First-principles data

Crystal & Symmetry & Theory & Remark & Formation energy referenced to the Fm$\bar{3}$m phases of Rb$_3$CrF$_6$ and Cs$_3$CrF$_6$ [meV atom⁻¹] \\
\hline
CrRbCs$_2$F$_6$ & Fm$\bar{3}$m & HSE06 hybrid DFT & doubtful: the cell and its end members may not have kept one structure & -28.22 \\